First-principles data

| formula | symmetry | functional | result |
|---|---|---|---|
| Cs₄USe₅ | I4 | r2SCAN+rVV10 shifted to the HSE06 gap | refractive index n (λ → ∞) 2.17; clamped-ion dielectric permittivity ε(∞) 4.71; refractive index at a wavelength of 589 nm 2.63; Δn (long-wavelength limit) 0.144; double refraction for 589 nm light 0.396; optical absorption edge at 1 μm⁻¹ (direct transitions only) 2.02 eV |
| Fr₂TlSbBr₆ | Fm-3m | r2SCAN shifted to the HSE06 gap with spin–orbit coupling | refractive index n (λ → ∞) 2.39; clamped-ion dielectric permittivity ε(∞) 5.70; refractive index at a wavelength of 589 nm 2.68; optical absorption edge at 1 μm⁻¹ (direct transitions only) 0.85 eV; computed optical absorption onset relative to E_g 0.14 eV; optical absorption edge at 10 μm⁻¹ (direct transitions only) 2.09 eV |
| TlInThCl₆ | P-31c | r2SCAN+rVV10 shifted to the HSE06 gap | refractive index n (λ → ∞) 1.84; clamped-ion dielectric permittivity ε(∞) 3.38; refractive index at a wavelength of 589 nm 1.89; Δn (long-wavelength limit) 0.071; double refraction for 589 nm light 0.079; V_d 25 |
| Tl₂Sc₂PaSe₆ | C2/m | r2SCAN+rVV10 shifted to the HSE06 gap | refractive index n (λ → ∞) 2.55; clamped-ion dielectric permittivity ε(∞) 6.48; refractive index at a wavelength of 589 nm 2.67; Δn (long-wavelength limit) 0.040; double refraction for 589 nm light 0.149; optical absorption edge at 1 μm⁻¹ (direct transitions only) 1.96 eV |
| MgN₂I₂ | C2/m | r2SCAN+rVV10 shifted to the HSE06 gap | refractive index n (λ → ∞) 1.84; clamped-ion dielectric permittivity ε(∞) 3.38; refractive index at a wavelength of 589 nm 1.88; Δn (long-wavelength limit) 0.089; double refraction for 589 nm light 0.097; V_d 27 |
| C14H22N2NiO4S4 | P-1 | r2SCAN+rVV10 shifted to the HSE06 gap | refractive index n (λ → ∞) 1.84; clamped-ion dielectric permittivity ε(∞) 3.40; refractive index at a wavelength of 589 nm 1.95; Δn (long-wavelength limit) 0.494; double refraction for 589 nm light 0.685; optical absorption edge at 1 μm⁻¹ (direct transitions only) 2.79 eV |
| CaAg₂SiSe₄ | I222 | r2SCAN+rVV10 shifted to the HSE06 gap | refractive index n (λ → ∞) 2.64; clamped-ion dielectric permittivity ε(∞) 6.97; refractive index at a wavelength of 589 nm 2.90; Δn (long-wavelength limit) 0.231; double refraction for 589 nm light 0.346; optical absorption edge at 1 μm⁻¹ (direct transitions only) 2.28 eV |
| RbC₃O₃N₇ | Pca2₁ | r2SCAN shifted to the HSE06 gap | refractive index n (λ → ∞) 1.74; clamped-ion dielectric permittivity ε(∞) 3.03; refractive index at a wavelength of 589 nm 1.79; Δn (long-wavelength limit) 0.136; double refraction for 589 nm light 0.153; V_d 21 |
| La₂SeS₂ | P-3m1 | r2SCAN+rVV10 shifted to the HSE06 gap | refractive index n (λ → ∞) 2.52; clamped-ion dielectric permittivity ε(∞) 6.35; refractive index at a wavelength of 589 nm 2.69; Δn (long-wavelength limit) 0.047; double refraction for 589 nm light 0.051; V_d 11 |
| Sr₃MnFeO₇ | I4mm | r2SCAN+U shifted to the HSE06 gap | refractive index n (λ → ∞) 3.48; clamped-ion dielectric permittivity ε(∞) 12.1; refractive index at a wavelength of 589 nm 2.28; Δn (long-wavelength limit) 1.200; double refraction for 589 nm light 1.012; optical absorption edge at 1 μm⁻¹ (direct transitions only) 0.84 eV |
| C₂₈H₃₀O₂S₂ | P-1 | r2SCAN+rVV10 shifted to the HSE06 gap | refractive index n (λ → ∞) 1.90; clamped-ion dielectric permittivity ε(∞) 3.60; refractive index at a wavelength of 589 nm 2.03; Δn (long-wavelength limit) 0.543; double refraction for 589 nm light 0.777; optical absorption edge at 1 μm⁻¹ (direct transitions only) 1.51 eV |
| Ca₃MnO₄ | Cmmm | r2SCAN+U shifted to the HSE06 gap | refractive index n (λ → ∞) 1.88; clamped-ion dielectric permittivity ε(∞) 3.53; refractive index at a wavelength of 589 nm 1.91; Δn (long-wavelength limit) 0.004; double refraction for 589 nm light 0.005; V_d 39 |
| BaSiH6 | R-3m | r2SCAN shifted to the HSE06 gap | refractive index n (λ → ∞) 2.00; clamped-ion dielectric permittivity ε(∞) 4.01; refractive index at a wavelength of 589 nm 2.07; Δn (long-wavelength limit) 0.004; double refraction for 589 nm light 0.007; V_d 23 |
| C₆H₄Cl₂N₂Ni | Pnma | r2SCAN+rVV10 shifted to the HSE06 gap | refractive index n (λ → ∞) 1.80; clamped-ion dielectric permittivity ε(∞) 3.25; refractive index at a wavelength of 589 nm 1.85; Δn (long-wavelength limit) 0.318; double refraction for 589 nm light 0.349; V_d 25 |
| CH₈N₁₀ | P-1 | r2SCAN+rVV10 shifted to the HSE06 gap | refractive index n (λ → ∞) 1.63; clamped-ion dielectric permittivity ε(∞) 2.65; refractive index at a wavelength of 589 nm 1.65; Δn (long-wavelength limit) 0.167; double refraction for 589 nm light 0.175; V_d 52 |
| Tutton salt Cs₂Cr(SO₄)₂·6H₂O | - | r2SCAN+U shifted to the HSE06 gap | refractive index n (λ → ∞) 1.51; clamped-ion dielectric permittivity ε(∞) 2.27; refractive index at a wavelength of 589 nm 1.52; Δn (long-wavelength limit) 0.013; double refraction for 589 nm light 0.014; V_d 81 |